[SOGGA] trigonal Cd5Zn3S8 [#156], neutral Zn vacancy (V_{Zn}) (site 2 of 3), pure-element reservoirs, 48-atom supercell (remark: doubtful: it includes the strain energy of another functional's geometry): ΔEf = 4.13 eV